Computed values

1. Co$_{6}$WTa (P$\bar{6}$m2, hexagonal), (0001)-plane biaxial strain: -0.75%: EAM (force field) volume per atom 12.1 Å³/atom
2. AlSc$_{2}$N$_{3}$ (R3, rhombohedral): r2SCAN volume per atom 12.4 Å³/atom